Calculated properties

Cleavage along a (100) plane doped with Ti at Cu sites in copper (Cu) [#225] (3.92 Ti per nm² or 1 per 4 primitive cells of the plane, neutral cell, cut between atomic planes 1.79 Å apart) was studied in RPBE on rescaled r2SCAN geometries (remark: not checked against measurements), where its change in rigid work of separation per Ti atom relative to the pure crystal equals 0.49 eV, its maximum traction under rigid separation (estimated at the r2SCAN peak-traction opening) equals 19.0 GPa and its relative change in maximum cleavage stress with respect to the pristine crystal, estimated at the separation where the r²SCAN traction peaks equals 4.4 %.